Formula & Space group & System & Functional & Remark & Result \\
\hline
HfZrO4 & Pc & Mg on Hf's site next to interstitial H, net spin 1 μB at charge -2 and 0 μB at charge -3 & DD-r²SCAN + one-dimensional multiphonon theory with HSE06 coupling & one charge is never the lowest (negative U); a lower electronic state was found; the pair isn't bound at some charges; one vibration describes it poorly; the carrier moves to other atoms on the way, and a lower barrier may exist; the carrier changes its orbital on the way; the host also self-traps holes; other routes probably dominate; such values missed their lab check badly, and real capture can be far faster & hole capture cross section by direct multiphonon emission at 300 K for the defect in charge state -3 1.7e-18 cm² \\
beta-gallium oxide & - & vacancy–fluorine defect pair (V$_\text{Ga}$–F$_\text{O}$), mean bond lengths 1.84 Å to the 4 O neighbours of the Ga site and 1.91 Å to the 3 Ga neighbours of the O site, net magnetization 3 μB at charge +1 and 2 μB at charge 0, metastable configuration of charge +1 & HISS + one-dimensional multiphonon theory with HSE06 coupling & the carrier changes its orbital on the way; the host also self-traps holes; from an extrapolated curve; such values missed their lab check badly, and real capture can be far faster & hole capture cross section by direct multiphonon emission at 300 K for the defect in charge state 0 7.7e-15 cm² \\
IGZO (InGaZnO$_4$) & P2/m & nitrogen–lithium defect pair (N$_\text{O}$–Li$_\text{Zn}$), ordered-cation cell, O site, neighbours 2 Ga + 2 Zn, d$_{avg}$ = 2.03 Å, M = 1 μB (q = +3), M = 2 μB (q = +2), metastable at q = +3 & HSE06 + one-dimensional multiphonon theory & it has rearranged away from the named sites; one charge is never the lowest (negative U); one charge would lose its carrier to a band; from an extrapolated curve; other routes probably dominate; such values missed their lab check badly, and real capture can be far faster & direct multiphonon electron capture cross-section at 300 K, charge state +3 6.6e-20 cm²; direct multiphonon electron capture cross-section at 150 K, charge state +3 3.8e-21 cm²; direct multiphonon electron capture cross-section at 450 K, charge state +3 5.5e-19 cm²; C$_n$ (300 K, direct multiphonon capture, defect charge q = +3 before capture) 1.5e-12 cm³/s; E$_a$ of the electron capture cross section around 300 K, defect initially in charge state +3 0.13 eV \\
zinc-blende gallium arsenide & F-43m & hydrogen–magnesium defect pair (H$_\text{i}$–Mg$_\text{Ga}$), total magnetization (μB): 1 for q = -1, 0 for q = -2, metastable minimum for q = -1 & HISS + one-dimensional multiphonon theory with HSE06 coupling & one charge is never the lowest (negative U); the pair isn't bound at some charges; from an extrapolated curve; other routes probably dominate; such values missed their lab check badly, and real capture can be far faster & direct multiphonon electron capture cross-section at 300 K, charge state -1 2.4e-23 cm²; hole capture cross section by direct multiphonon emission at 300 K for the defect in charge state -2 4.1e-14 cm² \\
4H-silicon carbide & P6$_3$mc & fluorine–carbon defect pair (F$_\text{C}$–C$_\text{Si}$), hk configuration, Si(h) and C(k) sites, total magnetic moment 1 μ_B for q = 0 and 0 μ_B for q = -1 & r²SCAN + one-dimensional multiphonon theory with HSE06 coupling & such values missed their lab check badly, and real capture can be far faster & direct multiphonon electron capture cross-section at 300 K, charge state 0 2.2e-15 cm² \\
corundum (alumina) & - & carbon-for-oxygen substitution (C$_\text{O}$), M$_{tot}$ = 1 μ_B at q = +3, M$_{tot}$ = 0 μ_B at q = +2 & r²SCAN + one-dimensional multiphonon theory with HSE06 coupling & it has rearranged away from the named sites; the repulsion is overstated; such values missed their lab check badly, and real capture can be far faster & hole capture cross section by direct multiphonon emission at 300 K for the defect in charge state +2 3.9e-21 cm² \\
CuAu-I ordered In$_{0.5}$Ga$_{0.5}$As & - & antimony-for-gallium substitution (Sb$_\text{Ga}$), M$_{tot}$ = 0 μ_B at q = +2, M$_{tot}$ = 1 μ_B at q = +1 & HISS + one-dimensional multiphonon theory with HSE06 coupling & other routes probably dominate; such values missed their lab check badly, and real capture can be far faster & hole capture cross section by direct multiphonon emission at 300 K for the defect in charge state +1 1.4e-20 cm² \\
hexagonal gallium nitride & - & vacancy–silicon defect pair (V$_\text{Ga}$–Si$_\text{Ga}$), M$_{tot}$ = 1 μ_B at q = -1, M$_{tot}$ = 0 μ_B at q = -2 & r²SCAN + one-dimensional multiphonon theory with HSE06 coupling & such values missed their lab check badly, and real capture can be far faster & direct multiphonon electron capture cross-section at 300 K, charge state -1 9.1e-20 cm² \\
c-indium oxide & - & palladium-for-indium substitution (Pd$_\text{In}$), In site with O coordination number 6 and average bond distance 2.18 Å, supercell moment 0 μB for charge +1, 1 μB for charge 0 & r²SCAN + one-dimensional multiphonon theory with HSE06 coupling & one charge would lose its carrier to a band; other routes probably dominate; such values missed their lab check badly, and real capture can be far faster & direct multiphonon electron capture cross-section at 300 K, charge state +1 4.6e-21 cm² \\
B4 zinc oxide & - & cobalt-for-zinc substitution (Co$_\text{Zn}$), M$_{tot}$ = 4 μ_B at q = +1, M$_{tot}$ = 3 μ_B at q = 0 & DD-r²SCAN + one-dimensional multiphonon theory with HSE06 coupling & other routes probably dominate; such values missed their lab check badly, and real capture can be far faster & hole capture cross section by direct multiphonon emission at 300 K for the defect in charge state 0 3.9e-18 cm² \\
wurtzite AlN & P63mc & Be on Al's site next to a vacancy of N, net spin 1 μB at charge +1 and 0 μB at charge 0 & DD-r²SCAN + one-dimensional multiphonon theory with HSE06 coupling & such values missed their lab check badly, and real capture can be far faster & hole capture cross section by direct multiphonon emission at 300 K for the defect in charge state 0 2.3e-19 cm² \\
rutile GeO2 & P42/mnm & Hg on Ge's site, net spin 2 μB at charge 0 and 1 μB at charge -1 & HSE06 + one-dimensional multiphonon theory & other routes probably dominate; such values missed their lab check badly, and real capture can be far faster & hole capture cross section by direct multiphonon emission at 300 K for the defect in charge state -1 3e-23 cm²; hole capture cross section by direct multiphonon emission at 150 K for the defect in charge state -1 4.5e-23 cm²; hole capture cross section by direct multiphonon emission at 450 K for the defect in charge state -1 3.3e-23 cm²; hole capture coefficient C$_p$ at 300 K by direct multiphonon capture, initial charge state -1 3.1e-16 cm³/s; E$_a$ of the hole-capture cross-section σ$_p$(T) around 300 K (initial charge state q = -1) 0.00 eV \\
BN & F-43m & C on N's site, net spin 0 μB at charge +1 and 1 μB at charge 0 & DD-r²SCAN + one-dimensional multiphonon theory with HSE06 coupling & near or past the s-wave limit, so it only shows fast capture; such values missed their lab check badly, and real capture can be far faster & hole capture cross section by direct multiphonon emission at 300 K for the defect in charge state 0 8.1e-14 cm² \\
diamond-cubic Ge & Fd-3m & Bi on Ge's site next to S on Ge's site, net spin 1 μB at charge 0 and 0 μB at charge -1 & HISS + one-dimensional multiphonon theory with HSE06 coupling & it has rearranged away from the named sites; one charge is never the lowest (negative U); such values missed their lab check badly, and real capture can be far faster & direct multiphonon electron capture cross-section at 300 K, charge state 0 4.6e-15 cm² \\
silicon-I & - & oxygen–platinum defect pair (O$_\text{i}$–Pt$_\text{Si}$), M$_{tot}$ = 0 μ_B at q = 0, M$_{tot}$ = 1 μ_B at q = -1 & DD-r²SCAN + one-dimensional multiphonon theory with HSE06 coupling & such values missed their lab check badly, and real capture can be far faster & direct multiphonon electron capture cross-section at 300 K, charge state 0 2.6e-16 cm² \\
cubic boron arsenide & F-43m & hydrogen interstitial defect (H$_\text{i}$), M$_{tot}$ = 0 μ_B at q = +1, M$_{tot}$ = 1 μ_B at q = 0 & r²SCAN + one-dimensional multiphonon theory with HSE06 coupling & from an extrapolated curve; other routes probably dominate; such values missed their lab check badly, and real capture can be far faster & direct multiphonon electron capture cross-section at 300 K, charge state +1 3.3e-21 cm² \\
rutile titanium dioxide & - & ruthenium-for-titanium substitution (Ru$_\text{Ti}$), M$_{tot}$ = 2 μ_B at q = +2, M$_{tot}$ = 3 μ_B at q = +1 & HSE06 + one-dimensional multiphonon theory & depends on the cell's size; the host also self-traps holes; such values missed their lab check badly, and real capture can be far faster & hole capture cross section by direct multiphonon emission at 300 K for the defect in charge state +1 1.2e-14 cm²; hole capture cross section by direct multiphonon emission at 150 K for the defect in charge state +1 1.6e-14 cm²; hole capture cross section by direct multiphonon emission at 450 K for the defect in charge state +1 9.7e-15 cm²; hole capture coefficient C$_p$ at 300 K by direct multiphonon capture, initial charge state +1 8.5e-08 cm³/s; E$_a$ of the hole-capture cross-section σ$_p$(T) around 300 K (initial charge state q = +1) -0.01 eV \\
antiferrodistortive strontium titanate & - & cobalt-for-titanium substitution (Co$_\text{Ti}$), total magnetization (μB): 3 for q = 0, 4 for q = -1, metastable minimum for q = 0 & HISS + one-dimensional multiphonon theory with HSE06 coupling & depends on the cell's size; may include a distortion of the host itself; from an extrapolated curve; other routes probably dominate; such values missed their lab check badly, and real capture can be far faster & hole capture cross section by direct multiphonon emission at 300 K for the defect in charge state -1 1.1e-16 cm² \\
beta-Si3N4 & P63/m & Al on Si's site next to interstitial H, net spin 0 μB at charge 0 and 1 μB at charge -1, in a metastable form at charge 0 & r²SCAN + one-dimensional multiphonon theory with HSE06 coupling & a lower electronic state was found; one charge is never the lowest (negative U); one vibration describes it poorly; from an extrapolated curve; such values missed their lab check badly, and real capture can be far faster & direct multiphonon electron capture cross-section at 300 K, charge state 0 4.4e-18 cm² \\
α-quartz silica & P3$_2$21 & hydrogen–sulfur defect pair (H$_\text{i}$–S$_\text{O}$), total magnetization (μB): 1 for q = 0, 0 for q = -1, metastable minimum for q = -1 & r²SCAN + one-dimensional multiphonon theory with HSE06 coupling & one charge is never the lowest (negative U); one vibration describes it poorly; near or past the s-wave limit, so it only shows fast capture; such values missed their lab check badly, and real capture can be far faster & direct multiphonon electron capture cross-section at 300 K, charge state 0 2.3e-13 cm² \\
monoclinic hafnium oxide & P2$_1$/c & nitrogen–nitrogen defect pair (N$_\text{O}$–N$_\text{O}$), 3-fold Hf-coordinated O site (mean distance 2.08 Å) and 3-fold Hf-coordinated O site (mean distance 2.08 Å), total magnetic moment 1 μB for q = +3 and 2 μB for q = +2, metastable configuration for q = +2 & r²SCAN + one-dimensional multiphonon theory with HSE06 coupling & it has rearranged away from the named sites; the host also self-traps holes; from an extrapolated curve; the repulsion is overstated; depends on where the coupling is taken; such values missed their lab check badly, and real capture can be far faster & hole capture cross section by direct multiphonon emission at 300 K for the defect in charge state +2 4.7e-20 cm² \\
monoclinic zirconia & - & carbon-for-oxygen substitution (C$_\text{O}$), O site with Zr coordination number 4 and average bond distance 2.21 Å, supercell moment 1 μB for charge -1, 0 μB for charge -2 & HSE06 + one-dimensional multiphonon theory & one charge is never the lowest (negative U); such values missed their lab check badly, and real capture can be far faster & direct multiphonon electron capture cross-section at 300 K, charge state -1 1.1e-22 cm²; direct multiphonon electron capture cross-section at 150 K, charge state -1 4.5e-24 cm²; direct multiphonon electron capture cross-section at 450 K, charge state -1 1.6e-21 cm²; C$_n$ (300 K, direct multiphonon capture, defect charge q = -1 before capture) 7.4e-16 cm³/s; E$_a$ of the electron capture cross section around 300 K, defect initially in charge state -1 0.15 eV \\
sphalerite zinc telluride & - & tin-for-zinc substitution (Sn$_\text{Zn}$), M$_{tot}$ = 0 μ_B at q = +2, M$_{tot}$ = 1 μ_B at q = +1 & HISS + one-dimensional multiphonon theory with HSE06 coupling & other routes probably dominate; depends on where the coupling is taken; such values missed their lab check badly, and real capture can be far faster & hole capture cross section by direct multiphonon emission at 300 K for the defect in charge state +1 4.6e-23 cm² \\
cubic Y2O3 & Ia-3 & Mn on Y's site, on the Y site with 6 O neighbours at a mean 2.28 Å, net spin 4 μB at charge 0 and 5 μB at charge -1 & HSE06 + one-dimensional multiphonon theory & the carrier changes its orbital on the way; other routes probably dominate; depends on where the coupling is taken; such values missed their lab check badly, and real capture can be far faster & direct multiphonon electron capture cross-section at 300 K, charge state 0 1.9e-20 cm²; direct multiphonon electron capture cross-section at 150 K, charge state 0 8.9e-21 cm²; direct multiphonon electron capture cross-section at 450 K, charge state 0 4.1e-20 cm²; C$_n$ (300 K, direct multiphonon capture, defect charge q = 0 before capture) 3.1e-13 cm³/s; E$_a$ of the electron capture cross section around 300 K, defect initially in charge state 0 0.05 eV \\
rutile tin dioxide & P4$_2$/mnm & scandium-for-tin substitution (Sc$_\text{Sn}$), M$_{tot}$ = 1 μ_B at q = 0, M$_{tot}$ = 0 μ_B at q = -1 & HISS + one-dimensional multiphonon theory with HSE06 coupling & the carrier changes its orbital on the way; from an extrapolated curve; near or past the s-wave limit, so it only shows fast capture; such values missed their lab check badly, and real capture can be far faster & hole capture cross section by direct multiphonon emission at 300 K for the defect in charge state -1 1.8e-12 cm² \\
zinc-blende Si$_{0.5}$Ge$_{0.5}$ & - & vacancy–carbon defect pair (V$_\text{Ge}$–C$_\text{Si}$), ordered compound, not a random alloy, M$_{tot}$(q = -1) = 1 μB, M$_{tot}$(q = -2) = 0 μB & HSE06 + one-dimensional multiphonon theory & the same atoms are lower as another defect; such values missed their lab check badly, and real capture can be far faster & direct multiphonon electron capture cross-section at 300 K, charge state -1 3.8e-16 cm²; direct multiphonon electron capture cross-section at 150 K, charge state -1 1.1e-16 cm²; direct multiphonon electron capture cross-section at 450 K, charge state -1 6.2e-16 cm²; C$_n$ (300 K, direct multiphonon capture, defect charge q = -1 before capture) 7.7e-09 cm³/s; E$_a$ of the electron capture cross section around 300 K, defect initially in charge state -1 0.04 eV \\
ZrSiO4 & I41/amd & vacancy of O, net spin 0 μB at charge 0 and 1 μB at charge -1 & HISS + one-dimensional multiphonon theory with HSE06 coupling & such values missed their lab check badly, and real capture can be far faster & direct multiphonon electron capture cross-section at 300 K, charge state 0 3.9e-15 cm² \\
zinc-blende indium phosphide & F-43m & chromium-for-indium substitution (Cr$_\text{In}$), M$_{tot}$ = 3 μ_B at q = 0, M$_{tot}$ = 4 μ_B at q = -1 & DD-r²SCAN + one-dimensional multiphonon theory with HSE06 coupling & from an extrapolated curve; other routes probably dominate; such values missed their lab check badly, and real capture can be far faster & direct multiphonon electron capture cross-section at 300 K, charge state 0 4.8e-22 cm²; hole capture cross section by direct multiphonon emission at 300 K for the defect in charge state -1 8.9e-24 cm² \\
disilicon dinitride oxide (Si$_2$N$_2$O) & Cmc2$_1$ & phosphorus-for-silicon substitution (P$_\text{Si}$), total magnetization (μB): 1 for q = -2, 0 for q = -3, metastable minimum for q = -2 & r²SCAN + one-dimensional multiphonon theory with HSE06 coupling & it has rearranged away from the named sites; one charge is never the lowest (negative U); other routes probably dominate; the repulsion is overstated; such values missed their lab check badly, and real capture can be far faster & direct multiphonon electron capture cross-section at 300 K, charge state -2 1.4e-23 cm² \\